First-principles data

Crystal & Symmetry & Case & Functional & Remark & Formation energy E_f [eV] \\
\hline
YSc6GaN8 & Pmm2 & neutral N interstitial, 32-atom cell, from the pure elements & HSE06 & doubtful: it includes the strain energy of another functional's geometry & 2.36 \\
BaIrPtO6 & P312 & neutral Ba interstitial, 27-atom cell, from the pure elements & r2SCAN & - & -3.67 \\
K₂AcLaS₄ & P2/m & neutral interstitial copper (Cuᵢ), 32-atom cell, from the pure elements & MACE-MPA-0 (machine-learned potential) & - & 1.34 \\
CaCuSb & P6₃/mmc & neutral antimony vacancy defect (VSb), 24-atom cell, from the pure elements & TPSS & doubtful: it includes the strain energy of another functional's geometry & 3.42 \\
GeSi₅ & P2 & neutral silicon vacancy defect (VSi) (site 5 of 5), 48-atom cell, Ge-rich & WC & doubtful: it includes the strain energy of another functional's geometry & 3.18 \\
Ti₂Sn₃SSe₉ & P1 & neutral tin vacancy defect (VSn) (site 2 of 3), 30-atom cell, from the pure elements & PET-MAD-S 1.6 (machine-learned potential) & doubtful: it includes the strain energy of another functional's geometry & 3.68 \\
Ba₂Sr₂Cu & P4/mmm & neutral strontium on the barium site (SrBa) (14-fold site), 30-atom cell, from the pure elements & r2SCAN+SOC & - & 0.00 \\
SnGe₃S₂Se₂ & Cm & neutral interstitial lithium (Liᵢ), 32-atom cell, from the pure elements & SOGGA11 & doubtful: it includes the strain energy of another functional's geometry & -1.18 \\
CaScCuS2Te & Cmcm & neutral Te-on-Cu antisite, 36-atom cell, from the pure elements & PET-MAD-S 1.6+D3(BJ) (machine-learned potential) & doubtful: the cell, or its vacuum, may be too small for this result & 4.02 \\
Te₂Se & R3m & neutral tellurium vacancy defect (VTe) (6-fold site), 48-atom cell, Te-rich & r2SCAN+D3(BJ) & - & 0.73 \\
GaAl₆P₂As₅ & R3m & neutral arsenic vacancy defect (VAs) (site 1 of 5), 42-atom cell, from the pure elements & r2SCAN & - & 3.91 \\
Bi₂Sb₂SeTe₅ & C2/m & neutral bismuth vacancy defect (VBi), 30-atom cell, from the pure elements & r2SCAN+D3(BJ) & doubtful: it includes the strain energy of another functional's geometry & 2.87 \\
CaSb₃ & C2/m & neutral interstitial oxygen (Oᵢ), 32-atom cell, Sb-rich & r2SCAN+D3(BJ)-ATM & doubtful: it includes the strain energy of another functional's geometry & -3.04 \\
RuRhAl12 & Amm2 & neutral B interstitial, 28-atom cell, from the pure elements & mBEEF & doubtful: it includes the strain energy of another functional's geometry & 1.34 \\
Ru₂O₅ & C2/m & neutral oxygen vacancy defect (VO) (site 2 of 3), 28-atom cell, O-rich & r2SCAN+D3(BJ)-ATM & - & 2.94 \\
Pb₂AsI & R3m & neutral iodine vacancy defect (VI), 28-atom cell, from the pure elements & r2SCAN & - & 2.30 \\